First-principles data

We ran optB88-vdW//rev-vdW-DF2 on the reaction Mo(CO)6* → Mo(CO)5* + CO* on Mo(110) (remark: the same calculation in rev-vdW-DF2 missed its lab check) and found that its activation energy from the adsorbed reactant is 0.03 eV and its energy of the activated complex relative to the reactant in the gas phase is -4.38 eV.